DFT results

- Ti8C2N [C2/m]: AM05 (remark: doubtful: it includes the strain energy of another functional's geometry) ΔEf -0.72 eV atom⁻¹
- orthorhombic Co4Ni(001) surface [Immm], d_slab = 18.3 Å: DFT-PBEsol work function Φ 4.46 eV
- hexagonal Mn7AsP3 [P-6m2]: DFT-PBEsol magnetization M 1.08 μB/atom
- monoclinic Ga5AlAs5Sb [Cm]: hybrid DFT (HSE06) computed width of the largest electronic gap close to EF 1.275 eV, computed highest occupied to lowest unoccupied eigenvalue gap 1.275 eV
- Y2FeIrGa4 [Amm2]: DFT-PBEsol (remark: not the ground state; without LO-TO splitting) ω_max(Γ) 239 cm⁻¹
- orthorhombic NbMoSe3Te [Imm2]: optB88-vdW D(E) averaged from about 0.4 eV below to about 0.4 eV above EF 0.499 states/eV per atom
- melilite-type Be2Pr2GeO7: DFT (r2SCAN) (remark: not the ground state) magnetization M 0.33 μB/atom
- orthorhombic YMnAlS4 [Imma], Ga dopant on an Al site, 1 of 4 replaced: r2SCAN+rVV10 (remark: not the ground state) cell spin magnetic moment 19.97 Bohr magnetons, largest single-site spin moment (m_max) 4.482 Bohr magnetons
- orthorhombic NbWIr3Co3 [Amm2]: HSE12s D(E) averaged from about 0.4 eV below to about 0.4 eV above EF 0.322 states/eV per atom, degree of spin polarisation around EF 28.17 %, largest single-site spin moment (m_max) 2.284 Bohr magnetons
- BaIrCu [C2/m], La substituting for Ba, 1 in 12: DFT (r2SCAN) D(E) averaged from about 0.4 eV below to about 0.4 eV above EF 0.458 states/eV per atom
- Li2NiO2, film, in (0001) orientation,, roughly 10 angstroms thick: HSE12 magnetization M 0.40 μB/atom
- rhombohedral RbScTl2Cl6 [R3], Ni dopant on a Tl site (site 1 of 2), 1 of 6 replaced: BLYP (remark: doubtful: it includes the strain energy of another functional's geometry) substitution energy E_sub 3.14 eV
- Ag6Al [R-3]: LAK D(E) averaged from about 0.4 eV below to about 0.4 eV above EF 0.269 states/eV per atom
- Hf2IrSi2 [Immm]: hybrid DFT (HSE06) D(E) averaged from about 0.2 eV below to about 0.2 eV above EF 0.395 states/eV per atom
- trigonal Na2CdSTe [P3m1]: hybrid DFT (HSE06) ΔEf -0.96 eV atom⁻¹
- monoclinic Cd4ZnS3Se2 [Cm]: hybrid DFT (HSE06) mean atomic volume 25.6 Å3/atom
- LuPdSn [P31m], neutral Pd vacancy (next to 3 Lu and 6 Sn), 27-atom cell: r2SCAN+SOC D(E) averaged from about 0.4 eV below to about 0.4 eV above EF 0.391 states/eV per atom
- monoclinic Na2CN2 [C2/m]: SevenNet-0 (machine-learned potential) (remark: doubtful) G_VRH 19.95 GPa, polycrystalline Young's modulus (Hill) 51.85 GPa, C11 64.28 GPa, C12 18.53 GPa, C13 22.24 GPa, C33 168.9 GPa
- tetragonal Fe4Co3 [I4/mmm], neutral Co-site vacancy (site 1 of 2), calculated in a cell of 35 atoms: DFT (r2SCAN) D(E) averaged from about 0.4 eV below to about 0.4 eV above EF 0.401 states/eV per atom, degree of spin polarisation around EF -35.45 %, cell spin magnetic moment 83.42 Bohr magnetons, largest single-site spin moment (m_max) 3.123 Bohr magnetons
- monoclinic K2N2Cl [C2/m]: DFT (LDA) (remark: doubtful: it includes the strain energy of another functional's geometry) ΔEf -1.04 eV atom⁻¹
- cubic Hg2Sb2O7 [Fd-3m]: DFT (r2SCAN) unit cell dimension a 10.40 angstrom
- tetragonal CaFeCoC2 [I-4m2], B dopant on a C site, x_B = 25%: DFT (r2SCAN) unit cell dimension a 3.457 angstrom, unit-cell edge length c 9.846 angstrom, avg. dopant–NN distance (4 neighbors) 1.956 angstrom, relative change in volume per atom 2.356 %
- Sr2MgAu4Ge3 [C222], Sn substituting for Ge (4-fold site), 1 in 9: r2SCAN+D3(BJ) substitution energy E_sub -0.35 eV
- monoclinic Cd2HgTe3 [Cm]: LMBJ computed width of the largest electronic gap close to EF 1.050 eV, computed highest occupied to lowest unoccupied eigenvalue gap 1.050 eV
- orthorhombic AuCuZn2(100) surface [Pmmn], d_slab = 8.8 Å: r2SCAN+D3(BJ)-ATM computed band gap 0.00 eV
- Hf2Nb2Zn [I4/mmm], (110) surface, 7.0 Å film: HSEsol (remark: doubtful: it includes the strain energy of another functional's geometry) γ_surf 2.15 J/m²
- RuCo2Ni3Al6 [I4mm]: DFT-PBEsol D(E) averaged from about 0.4 eV below to about 0.4 eV above EF 0.517 states/eV per atom, largest single-site spin moment (m_max) 0.000 Bohr magnetons, degree of spin polarisation around EF -3.04 %
- Ru3PtGeSi3 [P4mm]: PBEsol+DMFT computed band gap 0.00 eV
- rhombohedral Ag5In [R32], Cd dopant on an In site, 1 of 4 replaced: DFT (LDA) D(E) averaged from about 0.4 eV below to about 0.4 eV above EF 0.261 states/eV per atom
- GeSi7C2 [R3m], neutral Si vacancy (site 2 of 7), 30-atom cell: hybrid DFT (HSE06) D(E) averaged from about 0.4 eV below to about 0.4 eV above EF 0.129 states/eV per atom
- rhombohedral Sc2Zn3O6 [R3m], neutral Zn-site vacancy (site 3 of 3), calculated in a cell of 44 atoms: DFT-PBEsol (remark: doubtful: the moment doesn't fit the electron count, so bands are partly filled on this k-mesh) cell spin magnetic moment 1.72 Bohr magnetons, largest single-site spin moment (m_max) 0.302 Bohr magnetons
- tetragonal NbMo2Pt [P4_2/mmc], neutral Mo-site vacancy, calculated in a cell of 32 atoms: DFT (r2SCAN) D(E) averaged from about 0.4 eV below to about 0.4 eV above EF 1.015 states/eV per atom